Calculated properties

NaLaHf₂Te₆ (Amm2, #38) / PBE / V/N: 36.2 A^3/atom
Hf₅Ti₃N₈ (C2/m, #12) / PBEsol / distance from titanium to the closest atom in its first coordination shell: 2.173 Å / longest center-to-vertex distance in the Ti coordination polyhedron: 2.184 Å
Na₅Cr₂F₁₃ (C2/m, #12) / r2SCAN / largest atomic spin magnetic moment: 2.040 μ_B
Rb2PtS2 (Immm) / HSE06@PBE / computed band-gap energy: 2.28 eV
GaAlInB5N8 (Pm), -2.25% biaxial strain in the (001) plane, other dimensions held / revPBE / hole effective mass (harmonic mean over directions): 1.013 m_e
Ni₈In₃Bi (P-6m2, #187) / WC / density of electronic states g(E) within roughly 0.4 eV on either side of the Fermi level: 0.759 states/eV per atom
ScGaN₂ (Imma, #74) / WC (remark: doubtful: it includes the strain energy of another functional's geometry) / ΔE relative to the R-3m configuration: 27.03 meV/atom
RuCoPdNi (Pmmm, #47), (001) biaxial strain, ε = +1.5% / PBEsol / magnetization M: 1.05 μ_B/atom